With r2SCAN+rVV10 with HSE06 band edges + a hydrogenic model with r2SCAN's band mass, we obtain for an interstitial hydrogen atom (H_i) in InSb (in the growth that favours it most, with chemical potentials relative to the elements of -0.71 eV for H) (remark: an unsure finite-size correction; not checked against measurements) a formation energy at the VBM for charge state 0 of 1.75 eV.